Computed values

## OTa₆ (space group C2/m, No. 12)
r²SCAN results
density of states within about 0.4 eV of the Fermi level: 0.573 states/eV per atom

## BaC₂CoO₆ (space group R3̄m, No. 166), no spin
r²SCAN results
density of states within about 0.4 eV of the Fermi level: 0.245 states/eV per atom
energy relative to the ferromagnetic start: 1218 meV per Co atom

## Al₂CuO₄ (space group Fd3̄m, No. 227), +1% uniaxial strain along [001]
MVS results
density of states within about 0.4 eV of the Fermi level: 0.414 states/eV per atom
spin polarisation near the Fermi level: -99.49 %
largest spin moment on one atom: 0.672 μB

## Tl2CuMnCl6 (space group C2/m), spins 120° spiral
r²SCAN results
density of states within about 0.4 eV of the Fermi level: 0.181 states/eV per atom
largest spin moment on one atom: 4.119 μB

## Sc3Ti5N8 (space group R-3m), +2% uniaxial strain along [1-100]
GGA-PBEsol results
density of states within about 0.4 eV of the Fermi level: 0.350 states/eV per atom
energy relative to the unstrained cell: 5.228 meV/atom
uniaxial stress, positive in tension: 8.550 GPa

## Fe₂Pd₈Ru (space group C2/m, No. 12)
GGA-PBEsol results
density of states within about 0.4 eV of the Fermi level: 1.113 states/eV per atom
spin polarisation near the Fermi level: -17.66 %
largest spin moment on one atom: 3.143 μB

## VMnCo4Ga2 (space group R3m), R3m order with 25% unlike pairs
r²SCAN results
density of states within about 0.4 eV of the Fermi level: 0.514 states/eV per atom
spin polarisation near the Fermi level: 32.34 %
largest spin moment on one atom: 3.392 μB
energy relative to the R-3m order with 100% unlike pairs: 61.09 meV/atom

## Ag₂Li₇Mg₅Ni₄ (space group Cm, No. 8), +0.5% biaxial strain in the (001) plane
r²SCAN results
density of states within about 0.4 eV of the Fermi level: 0.396 states/eV per atom
energy relative to the unstrained cell: 0.246 meV/atom
mean in-plane stress, positive in tension: 0.524 GPa

## Ba2SrAl2SnSe9 (space group P-3m1)
N12 results
density of states within about 0.4 eV of the Fermi level: 0.584 states/eV per atom

## Nb₃Se₈Zr (space group R3̄m, No. 166), -2.4% biaxial strain in the (0001) plane
HSE results
density of states within about 0.4 eV of the Fermi level: 0.345 states/eV per atom

## γ-O₅Ti₃, +4.5% shear strain between [010] and [100]
MS-PBEl results
remark: doubtful: the average over energy may be far from the value at the Fermi level itself, and can even change the other way
density of states within about 0.4 eV of the Fermi level: 0.633 states/eV per atom

## Co₂GePtSi (space group Amm2, No. 38), at 6 GPa
LDA results
density of states within about 0.4 eV of the Fermi level: 0.949 states/eV per atom
largest spin moment on one atom: 0.004 μB

## B₈NbV₇ (space group C2, No. 5), +1% biaxial strain in the (001) plane
HSE results
density of states within about 0.4 eV of the Fermi level: 0.271 states/eV per atom

## Ag₆AlCo (space group P4/mmm, No. 123), +2.25% biaxial strain in the (001) plane, other dimensions held
GGA-PBEsol results
density of states within about 0.4 eV of the Fermi level: 0.625 states/eV per atom
largest spin moment on one atom: 1.726 μB
energy relative to the unstrained cell: 12.12 meV/atom
mean in-plane stress, positive in tension: 5.241 GPa

## Co₃Ga₂Nb₄Ni₃ (space group Pm, No. 6)
r²SCAN results
density of states within about 0.4 eV of the Fermi level: 1.093 states/eV per atom

## CrPt12 (space group Im-3)
WC results
remark: not the ground state
density of states within about 0.4 eV of the Fermi level: 1.330 states/eV per atom
spin polarisation near the Fermi level: 17.90 %
largest spin moment on one atom: 1.287 μB

## GeSe₃Sn₂Te (space group P1, No. 1), P1 order with 46% unlike pairs
BEEF-vdW results
density of states within about 0.4 eV of the Fermi level: 0.355 states/eV per atom

## Au5NiAs (space group P4/mmm)
GGA-PBEsol results
density of states within about 0.4 eV of the Fermi level: 0.679 states/eV per atom
highest zone-centre vibration of the computed cell: 181.2 cm⁻¹

## L12 FePd₃ (space group Pm3̄m, No. 221), spins alternating (111) planes
GGA-PBEsol results
density of states within about 0.4 eV of the Fermi level: 1.101 states/eV per atom
largest spin moment on one atom: 3.302 μB
energy relative to the ferromagnetic start: 147.8 meV per Fe atom
measured: FePd3 (AuCu3 type, Pm-3m): ordered moment = 2.73 μB (for Fe, literature value, atomic order possibly incomplete)

## As₄Ta₃W (space group Cm, No. 8)
r²SCAN results
density of states within about 0.4 eV of the Fermi level: 0.381 states/eV per atom
energy relative to the Cc order: -0.031 meV/atom

## Mn5Sn2Si (space group Cmmm)
HSE results
density of states within about 0.4 eV of the Fermi level: 0.373 states/eV per atom
spin polarisation near the Fermi level: -41.29 %
largest spin moment on one atom: 3.861 μB

## Fe₇Nb₆ (space group R3̄m, No. 166)
HISS results
density of states within about 0.4 eV of the Fermi level: 0.542 states/eV per atom
spin polarisation near the Fermi level: 34.53 %
largest spin moment on one atom: 2.994 μB

## AsFe₂Ni₉ (space group P4/mmm, No. 123), at 7.5 GPa
optPBE-vdW results
density of states within about 0.4 eV of the Fermi level: 0.933 states/eV per atom
spin polarisation near the Fermi level: -47.32 %
largest spin moment on one atom: 2.864 μB

## MnNb₂S₄Se₂ (space group P3m1, No. 156), spins ferromagnetic
r2SCAN+rVV10 results
density of states within about 0.4 eV of the Fermi level: 0.554 states/eV per atom
spin polarisation near the Fermi level: 15.86 %
largest spin moment on one atom: 3.386 μB

## In3HfRh8 (space group P3m1), on the lattice of Cd3HfRh8
r²SCAN results
density of states within about 0.4 eV of the Fermi level: 0.844 states/eV per atom

## SSc₆SiTe₄ (space group C2/m, No. 12)
HSE results
density of states within about 0.4 eV of the Fermi level: 0.393 states/eV per atom

## FeIrZr₂ (space group P4/mmm, No. 123), spins parallel
rev-vdW-DF2+SOC results
density of states within about 0.4 eV of the Fermi level: 0.724 states/eV per atom
largest spin moment on one atom: 1.075 μB
largest orbital moment on one atom, in size: 0.015 μB

## CoGa₈La₂ (space group P4/mmm, No. 123), +2% uniaxial strain along [100], other dimensions held
r²SCAN results
density of states within about 0.4 eV of the Fermi level: 0.391 states/eV per atom
energy relative to the unstrained cell: 3.510 meV/atom
uniaxial stress, positive in tension: 2.875 GPa

## ordered La₄PtSeTe₀.₅S₁.₅ (space group C2/m, No. 12), -1.5% biaxial strain in the (100) plane
r2SCAN+SOC results
density of states within about 0.4 eV of the Fermi level: 0.615 states/eV per atom

## CrPt12Zn3 (space group P4/mmm), -1.5% biaxial strain in the (001) plane
r²SCAN results
density of states within about 0.4 eV of the Fermi level: 0.784 states/eV per atom
spin polarisation near the Fermi level: 13.36 %
largest spin moment on one atom: 2.989 μB
energy relative to the unstrained cell: 6.250 meV/atom
mean in-plane stress, positive in tension: -4.709 GPa

## W2MnPtNi2 (space group P4mm), +0.8% biaxial strain in the (100) plane
SOGGA results
density of states within about 0.4 eV of the Fermi level: 0.912 states/eV per atom
largest spin moment on one atom: 2.726 μB

## AlMnNb (space group P6₃/mmc, No. 194), no spin
MS0 results
density of states within about 0.4 eV of the Fermi level: 1.221 states/eV per atom